Crystal & Space group & Functional & rms vibrational amplitude of K in the a direction at 298 K [Å] & K rms displacement from equilibrium along b, ⟨u_b²⟩^(1/2), at 298 K [Å] & rms thermal displacement of K atoms parallel to c at 298 K [Å] & rms vibrational amplitude of Au in the a direction at 298 K [Å] & Au rms displacement from equilibrium along b, ⟨u_b²⟩^(1/2), at 298 K [Å] & rms thermal displacement of Au atoms parallel to c at 298 K [Å] \\
\hline
orthorhombic potassium gold sulfide (KAuS) & Cmcm, orthorhombic & r2SCAN+rVV10 & 0.168 & 0.151 & 0.187 & 0.154 & 0.138 & 0.149 \\